Compound  Symmetry  Case  Functional  Computed band gap Eg [eV]
Lu2Cu2SrPbS6  Amm2  -0.75% uniaxial strain along [100]  HISS  2.97
tetragonal CsCuBr₂I  I4/mmm  -  r2SCAN  0.29
trigonal MgCu₅S₅Se  P3m1  (0001) biaxial strain, ε∥ = +1.5%, ε⊥ = 0  HSE06  0.00
trigonal Fe₂Si  P3̄m1  +1.6% [0001] uniaxial strain, lateral dimensions fixed  HSE12  0.00